DFT results

Li5Pd (P-62m)
functional: r²SCAN
lowest optical phonon at the zone centre (negative if imaginary): 115.7 cm⁻¹

V2CrFe (Fm-3m)
functional: RPA@PBEsol
remark: doubtful: it includes the strain energy of another functional's geometry
formation energy: -0.13 eV/atom

Ta3Mo2 (R-3m)
functional: GGA-PBEsol
resistivity times mean free path, ρλ (along c): 10.60 10⁻¹⁶ Ω m²
Poisson's ratio (Hill average): 0.335
longitudinal speed of sound in a polycrystal: 4.910 km/s
transverse speed of sound in a polycrystal: 2.449 km/s
elastic Debye temperature: 320.7 K

LiGaSeS (I212121), -1.5% biaxial strain in the (001) plane
functional: r²SCAN
remark: without LO-TO splitting
highest zone-center phonon frequency: 378 cm-1